Simulation summary

At the r2SCAN+SOC level, Ca replacing Mg in BaMg$_2$Ag$_4$ (I4/mmm) (on 1 of 8 sublattice sites) shows a D(E) averaged from about 0.4 eV below to about 0.4 eV above E$_F$ of 0.377 states/eV per atom.
At the hybrid DFT (HSE06) level, a (001)-oriented surface of YbBr$_2$ (Pbcn) (10.8 Å thick film) shows an ionisation energy of 5.70 eV.
At the r2SCAN+rVV10 level, Mg replacing Zn in LaZnNiGe$_2$ (I$\bar{4}$m2) (on 1 of 5 sublattice sites) shows a substitutional energy of 0.13 eV.
At the BEEF-vdW level, BaZn$_3$Ga (I4mm) shows a D(E) averaged from about 0.2 eV below to about 0.2 eV above E$_F$ of 0.605 states/eV per atom.
According to DFT (r2SCAN), InSO3H (P-1, no. 2) has a volume per atom of 12.7 Å3/atom.
At the hybrid DFT (HSE06) level, Cu replacing Hf in hafnon (HfSiO$_4$) (on 1 of 8 sublattice sites) (remark: doubtful: it includes the strain energy of another functional's geometry) shows a substitutional energy of 14.67 eV.
According to DFT (PBEsol), neutral Pd on the Co site in Co$_3$PdNi$_3$ (R3) (supercell of 28 atoms) has a D(E) averaged from about 0.4 eV below to about 0.4 eV above E$_F$ of 1.141 states/eV per atom, a spin polarisation in the vicinity of the Fermi level of -62.97 %, a net spin magnetic moment per cell of 28.03 Bohr magnetons and a largest local spin magnetic moment μ$_{spin}$ of 1.776 Bohr magnetons.
At the MACE-MPA-0 (machine-learned potential) level, Rh$_4$InSn$_6$ (I$\bar{4}$2m) shows a volume per atom of 21.4 Å3/atom.
At the r2SCAN+rVV10 level, B replacing Zn (site 2 of 3) in 6H-ZnS (on 1 of 18 sublattice sites) (remark: doubtful) shows a net spin magnetic moment per cell of 0.375 Bohr magnetons and a largest local spin magnetic moment μ$_{spin}$ of 0.041 Bohr magnetons.
According to DFT (PBEsol), Ca$_6$MoO$_8$ (Fm$\bar{3}$m) has a length of lattice vector a of 9.400 Å.
At the DFT (r2SCAN) level, a (100)-oriented surface of EuC$_2$ (I4/mmm) (5.7 Å thick film) shows a WF of 3.07 eV.
At the DFT (LDA) level, a (001) thin film of MgScNi (thickness ≈ 8 Å, indices referred to the ordered cell, Zn substituted for the outermost Mg) shows a WF of 3.80 eV.